Simulation summary

formula; symmetry; case; functional; remark; result
Mo1 Nb1 Ta1 W1; Cmm2, #35; Vac(Nb)^×, cell size N_atoms = 36; PBEsol; -; N(E) within ~0.4 eV of E_F 0.747 states/eV per atom
Ba1 Ca1 La2 Rh1; P2/m, #10; Sc(Ca), 1/6 substitution; r2SCAN; -; ΔE_sub 0.26 eV
Au2 Sn5 Sr5; C2/m, #12; -; LDA; -; N(E) within ~0.4 eV of E_F 0.559 states/eV per atom
ZrIr2In; I4/mmm; Sn substituting for In, 1 in 8; r2SCAN; -; "unit-cell edge length a 4.314 Å; c-axis length 7.346 Å; average nearest-neighbor distance at the 12-coordinate dopant site 2.903 Å; ΔV/V (per-atom volumes) -0.002 %"
ordered MgSe0.5Te0.5; I-42d, #122; (110)-oriented surface, 4.4-Å-thick slab; HSE06; -; calculated direct band gap 3.898 eV
Au1 Bi1 Ca1 Se3; P21/m, #11; (100)-oriented surface, 15.1-Å-thick slab; PBEsol; -; conduction band minimum below the vacuum level 4.37 eV
Cu2 Hf1 Sc3; P4/mmm, #123; (110)-oriented surface, 6.8-Å-thick slab; HSE06; -; calculated band gap 0.00 eV
Hf4 N2 Zn1; P21/m, #11; H(i)^×, 28-atom host supercell, chemical potentials taken from the elemental phases; MS-PBEl; doubtful: it includes the strain energy of another functional's geometry; energy of formation -0.51 eV
Ge9C; Imm2; -; PET-MAD-S 1.6 (machine-learned potential); -; frequency of the lowest Γ-point optical mode (negative values denote imaginary frequencies) 70.93 cm-1
Be4 C1 N8 Si3; C2, #5; -; PET-OMAD-S+D3(BJ) (machine-learned potential); -; formation enthalpy -1.18 eV/atom
Ca4 In1 Sb1; P4/mmm, #123; (101)-oriented surface, 12.9-Å-thick slab; PBEsol; -; ionization energy 1.46 eV
SnTiO3; P21/m; (010) surface, 5.6 Å film; SevenNet-l3i5 (machine-learned potential); -; surface energy σ 0.48 J/m2
Mg2MnCl6; C2/m; -; rVV10; -; frequency of the lowest Γ-point optical mode (negative values denote imaginary frequencies) 61.55 cm-1
Cl2 N2 S3; P21, #4; ultrathin sheet, 2-layer-thick film; rVV10; -; conduction-band effective mass 1.05 m₀
Br4 I2 Rb2 Te1; I4/m, #87; -; PET-MAD-S 1.6 (machine-learned potential); -; formation enthalpy -1.23 eV/atom
chalcopyrite AgAlTe2; -; Ge(Te), 1/16 substitution; SCAN+rVV10; doubtful: it includes the strain energy of another functional's geometry; ΔE_sub 2.07 eV
Li1 Pt1 Sn1; F-43m, #216; -; r2SCAN; -; compression modulus 88 GPa
ordered Rb0.8K0.2I; Immm, #71; Vac(Rb)^× (site 2 of 2), cell size N_atoms = 30; r2SCAN; -; "M_tot per cell 0.998 Bohr magnetons; highest spin moment of any atom 0.129 Bohr magnetons"
Hf2FePtSb2; I-42d; (110) surface, 8.8 Å film; PBEsol; -; vacuum work function 4.14 eV
Cu1 La1 Mg1 Zn1; F-43m, #216; (110)-oriented surface, 7.3-Å-thick slab; vdW-DF; doubtful: it includes the strain energy of another functional's geometry; surface energy σ 1.05 J/m2
Co1 Ni5; P4/mmm, #123; (110)-oriented surface, 5.2-Å-thick slab; r2SCAN; -; highest spin moment of any atom 2.105 Bohr magnetons
F4 O1 V2; P-1, #2; Sn(V), 1/8 substitution; HSE06; -; "unit-cell edge length a 5.003 Å; unit-cell parameter b 5.599 Å; c-axis length 7.136 Å; average nearest-neighbor distance at the 6-coordinate dopant site 2.360 Å; ΔV/V (per-atom volumes) 7.913 %"
Ca2 O3 V1; C2/m, #12; Ti(V), 1/8 substitution; r2SCAN; -; "M_tot per cell 1 Bohr magnetons; highest spin moment of any atom 2.315 Bohr magnetons"
Mo2 S5 Se3 V2; Pm, #6; Va(V)^× (next to 1 S and 5 Se), cell size N_atoms = 24; r2SCAN+D3(BJ); doubtful: the cell, or its vacuum, may be too small for this result; N(E) within ~0.4 eV of E_F 0.359 states/eV per atom
Ru2PtCuAl2; P4/mmm; Pd substituting for Pt, 1 in 4; r2SCAN; -; ΔE_sub 0.22 eV
Ge3 Sc4; I-43d, #220; Sn(Ge), Sn doping level: 8.33%; rev-vdW-DF2; -; N(E) within ~0.4 eV of E_F 0.550 states/eV per atom
N4 Y1 Zr3; Cmmm, #65; Vac(N)^× (next to 1 Y and 5 Zr), 32-atom host supercell, chemical potentials taken from the elemental phases; BEEF-vdW; doubtful: it includes the strain energy of another functional's geometry; energy of formation 3.24 eV
Cu3 Ir1; R-3m, #166; (11-20)-oriented surface, 3.9-Å-thick slab; r2SCAN; -; surface energy σ 2.18 J/m2
B-V2O5; C2/c; C substituting for O (site 1 of 3), 10% C; WC; -; "M_tot per cell 1.934 Bohr magnetons; highest spin moment of any atom 0.389 Bohr magnetons"
As2 Mn2 S3 Se5; P1, #1; -; LDA; -; calculated band gap 0.00 eV
Ge1 Ru5 Sc6; Immm, #71; (001)-oriented surface, 20.2-Å-thick slab; optPBE-vdW; doubtful: it includes the strain energy of another functional's geometry; surface energy σ 2.12 J/m2
Ba4InO; -; (001) film, about 9 Å thick (on the ordered crystal's own axes), with Pb for the outermost Ba; HSEsol; -; calculated band gap 0.00 eV